RPBE ΔSCF on r2SCAN+rVV10 geometries run on clean (0001) surface of ruthenium, surface Ru atom (bonded to H and 9 Ru; level with the adsorbate-free surface's top heavy atom; one of 6 alike) beside the adsorbed product of the step SiH3* → SiH2* + H* (earlier: SiH4 dissociates at its bond to H), coverage 0.99 per nm² (remark: its lab check passed, but had no case like this; the product may have lower forms) finished: Ru 3d5/2 binding energy (referenced to the Fermi level, calibrated to one measured line) = 279.70 eV, Ru 3d5/2 relative binding energy (substrate line set to zero) = -0.30 eV